| Formula | Case | Theory | Remark | Result |
|---|---|---|---|---|
| acetic acid adsorbed on AlN(10-10), with one NH2 on each top Al and one H on each top N | undissociated, 1.08 molecules/nm² | r2SCAN+rVV10 | at best metastable, as a reacted form is lower in r2SCAN+rVV10 | shortest donor-H-to-acceptor distance in O-H···N hydrogen bonds from the adsorbate 1.60 Å; maximum adsorption-induced O–H bond length change 0.079 Å; maximum adsorption-induced C–O bond length change -0.020 Å; largest change in C-C bond length on adsorption 0.006 Å |
| NO on GaN(0001) with the top Ga atoms 75% OH- and 25% H2O-covered | undissociated, 0.95 molecules/nm² | r2SCAN+rVV10 | the slab has an unscreened polarization field; the surface is metastable, as it has a lower form | shortest H···N hydrogen-bond distance (surface O-H donor) 2.11 Å; maximum adsorption-induced N–O bond length change 0.001 Å |
| HCOOH adsorbed on Ge(100)-(2×1) with one OH and one H per dimer, all OH on the same side of the row | undissociated, 0.78 molecules/nm² | r2SCAN+rVV10 | - | shortest O-H···O hydrogen bond length, from the adsorbate's H to the acceptor 1.54 Å; maximum adsorption-induced O–H bond length change 0.054 Å; maximum adsorption-induced C–O bond length change -0.040 Å; maximum adsorption-induced C–H bond length change 0.001 Å |
| aniline adsorbed on α-cristobalite SiO2(101) with 4.9 OCH3 per nm² | undissociated, 0.61 molecules/nm² | r2SCAN+rVV10 | at best metastable, as a reacted form is lower in r2SCAN+rVV10 | shortest donor-H-to-acceptor distance in N-H···O hydrogen bonds from the adsorbate 1.99 Å; maximum adsorption-induced C–N bond length change -0.017 Å |